Task: estimate the B3LYP-D4/C-PCM with 12 explicit outer waters result for the aqueous species Ni(C2H4NO2)(H2O)4⁺ (octahedral, triplet, ligand bound by 1 O on N and 1 carbonyl O, protonated at amide N; ligand, in any protonation state: acetohydroxamate).
Answer: mean bond length from Ni to the ligand's O on N 2.048 Å, mean bond length from Ni to the ligand's carbonyl O 2.078 Å, mean bond length from Ni to water 2.108 Å, number of hydrogen bonds donated to the outer waters 9 and number of hydrogen bonds accepted from the outer waters 5